(110)-oriented strontium hexafluorogermanate surface (Fm-3m, No. 225), 11.9 Å film
functional: r2SCAN+SOC
surface energy per unit area: 0.57 J m-2

LiBaBi (P63/mmc), S substituting for Bi, 1 in 8
functional: r2SCAN
substitution energy: -0.58 eV

MgPd3Cu2, (10-10) film, about 7 Å thick ({211} on the underlying cubic axes)
functional: LDA (VWN)
DOS within ~0.2 eV of EF: 0.310 states/eV per atom

Ag3Cd2BiO6 (C2/m, No. 12), H atom occupying an O lattice site (H_O) (site 2 of 2), 1 in 18
functional: r2SCAN
unit-cell parameter a: 5.873 Å
unit-cell edge length b: 10.16 Å
c-axis length: 6.647 Å
doped-site bond distance d_avg, averaged over the 4 nearest neighbours: 2.268 Å
change in average atomic volume: 0.547 %

(100)-oriented Pb3SSeTe surface (C2/m, No. 12), 13.0 Å film
functional: PBEsol
CBM depth below vacuum: 3.92 eV

wurtzstannite Cu2HgGeS4, Ga atom occupying a Ge lattice site (Ga_Ge), 1 in 4
functional: HSE06
substitution energy: -0.18 eV

IrCo2Al, (110) film, about 7 Å thick, with Ag for the outermost Al
functional: LDA
DOS within ~0.2 eV of EF: 1.405 states/eV per atom
electron spin polarization in an energy window around EF: -22.88 %
max. atomic spin moment ms: 1.051 μ_B

(110)-oriented Ag2F5 surface (C2/c, No. 15), 9.6 Å film
functional: rev-vdW-DF2
DOS within ~0.2 eV of EF: 0.272 states/eV per atom